Simulation summary

## hexagonal AlHoNi(11-21) surface in P-62m, NM calculation
r2SCAN results
E_surf: 1.44 J m-2

## tetragonal Ag3La5(112) surface in I4/mcm
r2SCAN results
E_surf: 0.79 J m-2

## orthorhombic ClHo3O4(001) surface in Cmcm
r2SCAN+rVV10 results
E_surf: 1.11 J m-2

## cubic AlCo2Cr(100) surface in Fm-3m
r2SCAN results
E_surf: 2.77 J m-2

## triclinic Co4FeNi7(122) surface in P-1
r2SCAN results
E_surf: 2.24 J m-2

## rhombohedral Ga2Li6Mg(01-12) surface in R-3m
r2SCAN results
E_surf: 0.69 J m-2

## hexagonal Rb2S2(11-20) surface in P-62m
r2SCAN results
E_surf: 0.24 J m-2

## C13H7NF4 in P-1, (112) surface
r2SCAN+rVV10 results
E_surf: 0.12 J m-2

## Bi12SnO20 in I23, (211) surface
r2SCAN results
E_surf: 0.55 J m-2

## monoclinic LaNiO6RuSr(11-3) surface in Pc
r2SCAN results
E_surf: 1.39 J m-2

## alpha-Fe(211) surface
r2SCAN results
E_surf: 2.58 J m-2
measured: Fe (Im-3m): mean surface energy 1.95 J/m² (in ultra high vacuum or helium)

## cubic NPSr3(110) surface in Pm-3m
r2SCAN results
remark: may be polar
E_surf: 1.30 J m-2

## 1201-type CuO5Sr2Tl(110) surface
r2SCAN results
E_surf: 0.83 J m-2

## TlCr3S5 in C2/m, (20-1) surface
r2SCAN results
remark: may be polar
E_surf: 0.54 J m-2

## cubic Pb3SnTe4(100) surface in Pm-3m
r2SCAN+rVV10 results
E_surf: 0.34 J m-2

## MgS4Sc2 thiospinel(311) surface
r2SCAN results
E_surf: 0.81 J m-2

## monoclinic KSe3SiTl(11-1) surface in C2/m
r2SCAN results
E_surf: 0.12 J m-2

## skutterudite CoAs3 in Im-3, (301) surface, no spin
r2SCAN+rVV10 results
remark: may be polar
E_surf: 1.60 J m-2

## cubic MgTe(100) surface in F-43m
r2SCAN results
E_surf: 0.55 J m-2

## monoclinic IrO4Sc(110) surface in P2/c
r2SCAN results
E_surf: 1.21 J m-2

## tetragonal GaIr2SiSr(103) surface in P4/nmm
r2SCAN results
E_surf: 1.35 J m-2

## ZrTiC in Pmmn, (001) surface
r2SCAN results
E_surf: 1.85 J m-2

## trigonal Cr5Ga(20-21) surface in P-3m1
r2SCAN results
E_surf: 2.29 J m-2

## monoclinic P(241) surface in C2/m
r2SCAN+D4 results
E_surf: 0.14 J m-2

## orthorhombic Br5In2La(001) surface in Pnma
r2SCAN results
E_surf: 0.15 J m-2

## monoclinic AlH6Na3(010) surface in P2_1/c
r2SCAN results
E_surf: 0.47 J m-2

## orthorhombic AlCo3Fe2(131) surface in Cmmm
r2SCAN results
E_surf: 2.61 J m-2

## monoclinic Ag2Ba2HfSe5(111) surface in C2/m
r2SCAN+rVV10 results
E_surf: 0.56 J m-2

## NaAg3O2 in Ibam, (121) surface
r2SCAN results
E_surf: 0.77 J m-2

## tetragonal Ag2SiTe4Zn(001) surface in I-4
r2SCAN+rVV10 results
remark: may be polar
E_surf: 0.54 J m-2

## tetragonal Pd2Ti3(105) surface in I4/mmm
r2SCAN results
E_surf: 1.74 J m-2

## orthorhombic Rb2S3(001) surface in Cmc2_1
r2SCAN+rVV10 results
remark: may be polar
E_surf: 0.42 J m-2